compound, symmetry, system, functional, remark, result, measured
cubic NaSn₃, "Pm-3m, cubic", -, PBEsol, doubtful, mean Fermi velocity 7.105 10⁵ m/s, -
1T-GeSe₂, "P-3m1, trigonal", same cell size and shape as SnSe₂, LDA, -, mean Fermi velocity 3.231 10⁵ m/s, -
fcc Ag, -, -, LDA, -, mean Fermi velocity 14.63 10⁵ m/s; shear modulus (Hill average) 39.32 GPa; Young's modulus (Hill average) 107.6 GPa; elastic constant C11 160.8 GPa; elastic constant C12 124.5 GPa; elastic constant C44 65.58 GPa, "shear modulus 30.3 GPa (fcc), Young's modulus 83 GPa (fcc), C11 124 GPa (A1, single crystal, 298 K, adiabatic), C12 93.4 GPa (single crystal, 293 K), C44 46 GPa (cubic, single crystal, 298 K)"
cubic InSn₃, "Fm-3m, cubic", uniaxial strain ε = -0.8% along [111], PBEsol, doubtful, mean Fermi velocity 10.72 10⁵ m/s, -
monoclinic AuIn₃, "C2/m, monoclinic", "(001) plane strained biaxially by -2.25%, remaining dimensions unchanged", PW91, doubtful, mean Fermi velocity 9.621 10⁵ m/s; energy relative to the unstrained cell 6.698 meV/atom, -
hexagonal ordered Sn₀.₅Ge₀.₅, "P6₃/mmc, hexagonal", -, WC, -, mean Fermi velocity 9.285 10⁵ m/s; shear modulus (Hill average) 16.69 GPa; Young's modulus (Hill average) 45.40 GPa; energy relative to the P3m1 structure 77.89 meV/atom; Poisson's ratio (Hill average) 0.360; longitudinal speed of sound in a polycrystal 3.430 km/s, -
trigonal CuBiTe₂, "P3m1, trigonal", -, PBE, doubtful, mean Fermi velocity 3.637 10⁵ m/s, -
PbBi, P4/mmm, -, optB88-vdW, doubtful, mean Fermi velocity 10.91 10⁵ m/s, -
trigonal TiMoN₂, "P-3m1, trigonal", same cell size and shape as HfMoN₂, r²SCAN, -, mean Fermi velocity 3.677 10⁵ m/s, -
rhombohedral ordered MnS₀.₅Te₀.₅, "R-3m, rhombohedral", -, PBEsol, -, mean Fermi velocity 2.250 10⁵ m/s; largest spin moment on one atom 3.681 μB, -
MnTe, P63/mmc, -, PBEsol, -, mean Fermi velocity 3.300 10⁵ m/s; largest spin moment on one atom 3.745 μB, "ordered moment 5 μB (NiAs type, for Mn)"
Ag2AuAl, P3m1, at 2.5 GPa, PBEsol, doubtful, mean Fermi velocity 10.98 10⁵ m/s, -
tetragonal MnCuAg₂, "P4/mmm, tetragonal", -, PBE, not the ground state; doubtful, mean Fermi velocity 6.049 10⁵ m/s, -
tetragonal TlGaBi₂, "P4/mmm, tetragonal", uniaxial strain ε = -0.8% along [100], LAK, doubtful, mean Fermi velocity 6.335 10⁵ m/s, -
L12 Fe₃Ni, -, same cell size and shape as Fe₃Pt, LDA, -, mean Fermi velocity 2.362 10⁵ m/s; largest spin moment on one atom 1.728 μB, -
NbAg, Cmmm, on the lattice of MoAg, LDA, doubtful, mean Fermi velocity 5.861 10⁵ m/s, -